Computed values

crystal & theory & remark & result \\
\hline
glassy Si0.87Al0.13O1.766N0.113 & DFT-r2SCAN & a learned potential made the glass & static dielectric constant ε0 4.58 \\
glassy (GeO2)0.379(Nb2O5)0.149(TiO2)0.253(TeO2)0.218 & r2SCAN+rVV10 & a learned potential made the glass & dens. 4.370 g/cm3; elastic modulus 69.5 GPa; mean cationic coordination number ⟨CN⟩ 4.76; mean bond length 1.881 Å; formation energy per atom -2.26 eV atom⁻¹ \\